compound; space group; system; functional; remark; result; measured
aqueous reaction H2SO4 + Zn(OH)(OZn(OH)(H2O)2)(H2O)2 → Zn(OH)(OS(O)2(OH))(H2O)2 + Zn(OH)2(H2O)2; -; undissociated solutes at 1 mol L⁻¹ in pure water, no explicit solvent molecules; ωB97M-V/C-PCM//B3LYP-D4; checked against only a few measurements; G(products) − G(reactants) at 25 °C -47.1 kJ mol⁻¹; -
Mo; Im-3m; (533) surface, unreconstructed, vicinal to (211); GGA-PBEsol; not checked against measurements; surface energy 3.35 J m-2; Mo (bcc, Im-3m): mean surface energy 2.2 J/m²
amorphous InGaZnO4 (cooled at 3 K/ps); -; "O atom (bonded to 1 Ga and 3 Zn; 2.88 Å from the defect) at an O vacancy holding one H (charge +1; as H on metal; the missing O was bonded to 1 Ga and 2 Zn; nearest metals Ga at 1.5 Å, Zn at 2.0 Å, Zn at 2.6 Å, Ga at 2.9 Å and Ga at 2.9 Å)"; HSE06 on r2SCAN geometries; "such values missed their lab check; a learned potential made the glass; includes a lasting rearrangement of the glass"; ¹⁷O C_Q 2.65 MHz; -
bare W(110); -; "reaction Hf(NEtMe)4 → C12H31HfN4* + H* (by C-H scission; Hf(NEtMe)4 = tetrakis(ethylmethylamido)hafnium) at a full inhibitor layer of acetic acid (bound by AcOH → C2H3O2* + ½ H2; 7.4 per nm²), 1.48 nm² cell, gas at 10 Pa"; transition-state theory on rev-vdW-DF2//r2SCAN+rVV10; "not checked against measurements; from a constrained structure, not a true saddle; the final products' energy is unknown; the inhibitors move aside, over an unknown barrier; with estimated vibrations"; "log10(net TOF / s⁻¹) at 150 °C, without competing reactions -46.8; log10(net TOF / s⁻¹) at 250 °C, without competing reactions -39.2; log10(net TOF / s⁻¹) at 350 °C, without competing reactions -34.1"; -
ZrO2:Y (6.25 cat%) in the monoclinic P21/c phase with compensating V_O on 1.56% of sites; -; polar-phase (001) in-plane lattice, ε∥ = +3%, this phase in its lowest-energy epitaxial orientation, single quasirandom Zr30Y2O63 supercell; GGA-PBEsol; not checked against measurements; "shortest pseudocubic lattice parameter 5.133 Å; median of the three pseudocubic lattice parameters 5.218 Å; pseudocubic long-axis length 5.423 Å"; -
gaseous InCpCl2; -; name: dichloro(cyclopentadienyl)indium; ωB97X-D3(BJ); -; zero-point energy correction 2.335 eV; -
Cl on O's site in amorphous Ga-Zn oxide (Ga:Zn = 1:1); -; at an O site originally bonded to Ga at 1.83 Å, Ga at 1.88 Å, Zn at 1.99 Å, Fermi level at the conduction band minimum, against ½Cl2 and ½O2; HSE06 (relaxed in HSE06); "a learned potential made the glass; not checked against measurements; one site in one model"; ΔEf (charge -1) 2.76 eV; -
the reaction Si2Cl6* → SiCl2SiCl3* + Cl* on Si-terminated hexagonal MoSi2(10-11); -; -; rev-vdW-DF2; this method missed its lab check; "Ea from the adsorbed reactant 0.65 eV; apparent activation barrier, referenced to the gas-phase reactant 0.09 eV"; -
free-standing (10-11) film of 2 cation layers cut from hexagonal (P-3m1) La2O3; -; Miller indices referred to a 3.9 × 3.9 × 6.1 Å cell, clean surface; PBEsol in Quantum ESPRESSO on r2SCAN+rVV10 geometries; "not checked against measurements; the film left that phase as it relaxed, and what it became depends on the search"; slab energy in excess of the bulk crystal divided by the total area of both surfaces 0.694 J m-2; -
Si; -; defect pair of C in an interstitial position and a substitutional Al impurity (C(i)–Al(Si)), charge 0, spin 1/2, about C2v symmetry, nucleus: Si with 4 Si at 2.34 to 2.36 Å, 5.26 Å from the atom with the most spin, mean of 4 alike; PBEsol on HSE06 geometries; -; spin-up minus spin-down electron count in the atom's Voronoi cell 0.013 electrons; -
gas-phase dissociative electron attachment e⁻ + InMe3(SMe2) → InMe2(SMe2) + CH3⁻; -; -; ωB97M-V//ωB97X-D3(BJ); not checked against measurements; thermodynamic threshold energy at 0 K 2.79 eV; -
gas-phase reaction MoCp(allyl)(CO)2 → Mo(allyl)(CO)2 + Cp; -; -; a collision-limit estimate on r2SCAN-D4//PBE0-D3(BJ); "not checked against measurements; a ground state's spin is unsure"; "log₁₀ of the upper-bound high-pressure-limit rate coefficient in s⁻¹ at 200 °C -28.2; log₁₀ of the upper-bound high-pressure-limit rate coefficient in s⁻¹ at 300 °C -19.5; log₁₀ of the upper-bound high-pressure-limit rate coefficient in s⁻¹ at 400 °C -13.4"; -